DFT results

1. Ca₃Ni₂Zn₂P₄ in P-3m1: r2SCAN E_form -0.93 eV per atom
2. Sc₄RuAl₃ in Im-3m, spin-orbit: if heavy: linear response in r²SCAN λe-ph 0.96
3. NdMo₆S₈ in R-3: r²SCAN+rVV10 spin polarization of the current (negative for minority spin) 0.00 %, root mean square Fermi velocity 2.03 10⁵ m/s, lowest Drude plasma frequency in any crystal direction 1.13 eV, resistivity scaling figure of merit ρ0 × λ 46.5 10⁻¹⁶ Ω m², best-axis ρλ product 24.5 10⁻¹⁶ Ω m², resistivity times electron mean free path along the axis where the product is largest 84.6 10⁻¹⁶ Ω m²
4. Hf₂PSe₂ in R-3m: the Boltzmann equation for a metal (r²SCAN, scaled by Ziman's formula, with PBEsol's spin-orbit correction) electrical resistivity due to phonon scattering at 77 K in the Ziman approximation, using r2SCAN with any correction for spin-orbit interaction 10.14 μΩ·cm
5. Pr₅GeSi₂ in I4/mcm: PBEsol (remark: 4f moments left out) total magnetic moment per atom 0.00 μB/atom
6. Ca₃N₂ in Ia-3: a photodiode's simulation (drift-diffusion, with HSE06's gap and AMSET on r²SCAN's bands) photodiode 3 dB bandwidth 9.07 GHz, bandwidth × quantum efficiency 9.07 GHz, saturation photocurrent per unit area 469.4 A/cm², QE at 355 nm 100 %
7. olivine Mg₂SiO₄: r²SCAN+rVV10 E_form -3.13 eV per atom; vs experimental value: formation enthalpy -2174 kJ/mol, or -3.2189 eV/atom (298 K)
8. SmAlH₆ in R-3m: the Bethe-Salpeter equation (on r²SCAN's bands, from G0W0's gap) (remark: 4f levels left out) calculated E_opt (lowest bright exciton, QP gap from G0W0) 4.38 eV